Computed values

compound; space group; case; functional; remark; result; experimental value
ordered Cs0.4Na0.4Li0.2Br; C2/m, no. 12; -; HSE06; -; "ρ 3.468 g/cm^3; mean nearest-neighbour distance 3.030 angstrom; length of lattice vector a 16.12 angstrom; unit-cell edge length b 4.571 angstrom; cell length c 11.35 angstrom; angle between the a and c axes of the conventional cell 124.7 °"; -
ordered Cu3In0.5Ga0.5; P-6m2, no. 187; Pd-on-Cu substitution (site 1 of 2), 1/36 substitution; r²SCAN; -; "length of lattice vector a 5.334 angstrom; cell length c 4.252 angstrom; ⟨d⟩ from the doped site to its 12 NNs 2.677 angstrom; change in average atomic volume 0.629 %"; -
MnCo5Ga4; P4/mmm; (110) surface, 8.0 Å film; PBEsol; -; "mean nearest-neighbour distance 2.404 angstrom; slab thickness between the outermost nuclei 6.462 angstrom; shortest interatomic distance 2.335 angstrom"; -
Fe5Ir4; I4/mmm; -; PBEsol+DMFT; not the ground state; "maximum dynamically screened moment of a d shell in the paramagnetic state 1.685 Bohr magnetons; maximum equal-time d-shell moment 2.378 Bohr magnetons; effective mass enhancement 3.289"; -
PdIrLaAs2; P4/nmm, no. 129; Pb-on-As substitution (5-fold site), 1/16 substitution; optB88-vdW; doubtful: the differences between the cells may be largely numerical noise or rounding; D(E) averaged from about 0.4 eV below to about 0.4 eV above EF 0.440 states/eV per atom; -
Nb3Te4; P63/m; -; SCAN; -; calculated Eg 0.0 eV; band gap = 0 eV (Nb3Te4 type, a metal, no gap)
Sb2ScAlO6; R3m, no. 160; -; HSE06; -; average volume per atom 13 Å³/atom; -
HfSc2B6; P6/mmm, no. 191; neutral Sc vacancy defect, 27 atoms per supercell; mBEEF; -; D(E) averaged from about 0.4 eV below to about 0.4 eV above EF 0.220 states/eV per atom; -
Ni3CoY2As4; C222, no. 21; Cu-on-Ni substitution (5-fold site), 1/9 substitution; PET-OMat-S (machine-learned potential); -; ΔE_sub 0.9 eV; -
Zr3Hf3CN5; Pmm2, no. 25; neutral N vacancy defect (site 5 of 5), 24 atoms per supercell; r²SCAN; -; D(E) averaged from about 0.4 eV below to about 0.4 eV above EF 0.280 states/eV per atom; -
Mo2NbSe4Te2; -; W-on-Mo substitution (next to 6 Se) in a sheet, 1/6 substitution; LDA; doubtful: the cells may differ in a second way, such as a distortion that only some of them made, so their differences needn't come from the stated change; D(E) averaged from about 0.4 eV below to about 0.4 eV above EF 0.568 states/eV per atom; -
half-Heusler PdMgSb (110) surface; -; 19.9-Å-thick slab; LDA; -; D(E) averaged from about 0.2 eV below to about 0.2 eV above EF 0.443 states/eV per atom; -
L12 zirconium trialuminide; -; neutral Zr vacancy defect, Al-rich limit, 32-atom supercell; r²SCAN; -; ΔEf -0.2 eV; -
InAgCdMgS4; Cm, no. 8; -; rVV10; doubtful: it includes the strain energy of another functional's geometry; E_mix (ref. Mg2AgInS4 and Cd2AgInS4, both Cm) -0.422 meV per atom; -
YZn2Ge2; Cmcm; (001) surface, 7.9 Å film; HSE06; -; D(E) averaged from about 0.2 eV below to about 0.2 eV above EF 0.406 states/eV per atom; -
ZrSeTe; P63mc, no. 186; 2D slab, 5-layer-thick film; optB86b-vdW; -; D(E) averaged from about 0.2 eV below to about 0.2 eV above EF 0.242 states/eV per atom; -
MgHgZn2Te4; P3m1; (11-20) surface, 8.8 Å film; r²SCAN; -; ionisation energy 5.6 eV; -
Al3FeMn2; P4/mmm, no. 123; -; PBEsol; -; "D(E) averaged from about 0.2 eV below to about 0.2 eV above EF 0.719 states/eV per atom; degree of spin polarisation around EF -46.07 %; largest single-site spin moment (m_max) 2.028 Bohr magnetons"; -
MnCr2TeO8; Cmmm; -; r²SCAN; not the ground state; magnetic moment 0.8 μB/atom; -
Sn2AuCo3; -; (10-10) slab, film thickness ~11 Å, plane indexed on the ordered lattice, Bi replacing the outermost Sn atoms; PBEsol; -; magnetic moment 0.4 μB/atom; -
CuRb2F5; P4/mmm, no. 123; -; HSE06; -; "calculated widest DOS gap near the Fermi level EF 3.791 eV; calculated energy of the lowest unoccupied state relative to the highest occupied state 3.585 eV; largest single-site spin moment (m_max) 1.277 Bohr magnetons"; -
NiHf2; I4/mcm, no. 140; -; PBEsol; -; formation enthalpy -0.3 eV/atom; -
HfPd4Zn5; P4/mmm; (101) surface, 6.0 Å film; PET-MAD-S 1.6 (machine-learned potential); -; surface energy γ 1.6 J/m²; -
Al5Co4Ir; P4/mmm, no. 123; -; PBEsol; -; "elastic stiffness c33 342.4 GPa; elastic stiffness c44 145.9 GPa; isotropic Poisson ratio (VRH) 0.252; longitudinal sound velocity vl (polycrystalline) 6.766 km/s; transverse sound velocity vt of the polycrystalline aggregate 3.894 km/s; θD from elastic constants 566.9 K"; -
SnTaZr2Se8; Pm, no. 6; 2D slab, 1L; HISS; -; electron work function 5.5 eV; -
Cd3S2Te (10-10) surface; P63mc, no. 186; 7.4-Å-thick slab; PBEsol; -; E_vac − E_CBM 4.3 eV; -
ZnCu2Sr2O2S2; I4/mmm, no. 139; -; MS-PBEl; doubtful: it includes the strain energy of another functional's geometry; formation enthalpy -1.4 eV/atom; -
RuLaBa2O6; R-3, no. 148; Rb-on-Ba substitution, 1/6 substitution; PBEsol; not the ground state; ΔE_sub 3.3 eV; -
WPtVMoSe8; P2, no. 3; -; PBEsol+SOC; doubtful: it includes the strain energy of another functional's geometry; E_mix (ref. MoVPt2Se8 and MoVW2Se8, both P2) 21.49 meV per atom; -
AlSr (10-10) surface; P63/mmc, no. 194; 3.9-Å-thick slab; HSE06; -; calculated Eg 0.0 eV; -
CuNbSe2 (11-20) surface; P63mc, no. 186; 8.8-Å-thick slab; BEEF-vdW; doubtful: it includes the strain energy of another functional's geometry; surface energy γ 0.9 J/m²; -
GaNiPdBa; R3m, no. 160; -; PBEsol; -; min. optical phonon freq. at Γ (imag. as negative) 52.33 1/cm; -